Computed values

Task: estimate the PBEsol result for hcp Co (P6₃/mmc) (under an applied pressure of 10 GPa).
Answer: total magnetic moment per atom 1.55 Bohr magnetons per atom
Experiment gives Co (P63/mmc) at ambient pressure a saturation moment per atom of 1.74 μB (0 K).

Q: What does PBEsol give for Fe₂Co₃Ni₃ (P4̄m2)?
A: The total magnetic moment per atom is 1.50 Bohr magnetons per atom.

Task: estimate the LDA (VWN) result for Mn₃Pt (Pm3̄m) (remark: not the ground state).
Answer: total magnetic moment per atom 0.30 Bohr magnetons per atom

Task: estimate the PBE result for CdCuF₄ (P4/mmm) (remark: not the ground state).
Answer: total magnetic moment per atom 0.00 Bohr magnetons per atom

Task: estimate the PBEsol0 result for ScBi₂FeO₆ (R3) (remark: not the ground state).
Answer: total magnetic moment per atom 0.50 Bohr magnetons per atom

Q: What does LDA give for bcc Fe (Im-3m) (+3% biaxial strain in the (001) plane)?
A: The total magnetic moment per atom is 2.00 Bohr magnetons per atom.
As measured, unstrained Fe (Im-3m) has a saturation moment per atom of 2.216 μB (extrapolated to 0 K).

Task: estimate the WC result for MnGa₄ (Im3̄m).
Answer: total magnetic moment per atom 0.00 Bohr magnetons per atom

Q: What does PBE give for Mn₃Fe₃GaGe (P4mm) (under biaxial strain of +2.25% in the (001) plane)?
A: The total magnetic moment per atom is 1.51 Bohr magnetons per atom.

Task: estimate the HSE03 result for HgMnS₂ (P3m1) (remark: not the ground state).
Answer: total magnetic moment per atom 1.25 Bohr magnetons per atom

Task: estimate the PBE+U result for Na₄Cu₃FeF₁₂ (Amm2).
Answer: total magnetic moment per atom 0.20 Bohr magnetons per atom

Task: estimate the LDA result for CoAl (P63/mmc) (on the lattice of CoCu) (remark: doubtful).
Answer: total magnetic moment per atom 0.00 Bohr magnetons per atom

Task: estimate the r2SCAN result for Cr₂Ag₅O₆ (P3̄1m).
Answer: total magnetic moment per atom 0.38 Bohr magnetons per atom